When Sc5Co4Ga [No. 123] is calculated with LDA (remark: doubtful), the spin polarization P close to the Fermi level is 17.73 %. When a P atom occupying an O lattice site (P_O) in cubic perovskite strontium ferrate(IV) [No. 221] (1/24 substitution) is calculated with r2SCAN+rVV10 (remark: doubtful), the spin polarization P close to the Fermi level is -15.35 %.